Computed values

diamond cubic silicon, F interstitial adjacent to a substitutional Zn impurity, charge +1, C1 symmetry, local vibrational mode: the only one, mainly a stretch of Si-F
functional: r2SCAN
remark: a nearby empty level may soften the modes too much
harmonic frequency shift on substituting ³⁰Si for ²⁸Si at a neighboring site 1.64 Å from the defect F atom: -9.0 cm⁻¹

monoclinic hafnium oxide, Si atom occupying a Hf lattice site adjacent to a Ba atom occupying a Hf lattice site, charge -2, C1 symmetry, local vibrational mode: the 2nd highest of 2, mainly a stretch of O-Si
functional: r2SCAN
remark: its lab check passed, but had no case like this
change in harmonic wavenumber when the defect's silicon-28 atom is replaced by silicon-30: -9.2 cm⁻¹
harmonic isotopic shift on replacing ¹⁶O with ¹⁸O at a site 1.64 Å from the defect's Si: -26.6 cm⁻¹

beta-silicon nitride, C atom occupying a Si lattice site, charge 0, Cs symmetry, local vibrational mode: the highest of 3, in a phonon gap
functional: r2SCAN
remark: its lab check passed, but had no case like this
¹²C→¹³C isotope shift of the harmonic frequency for the defect's C atom: -8.5 cm⁻¹
Δω_harm (¹⁴N → ¹⁵N at an N site 1.54 Å from the defect C): -4.4 cm⁻¹

ZB gallium arsenide, H interstitial adjacent to a B atom occupying a Ga lattice site, charge 0, C3v symmetry, local vibrational mode: the 2nd highest of 4, a bend or wag of H across its bond to B, 2-fold degenerate
functional: r2SCAN
change in harmonic wavenumber when the defect's boron-11 atom is replaced by boron-10: 3.0 cm⁻¹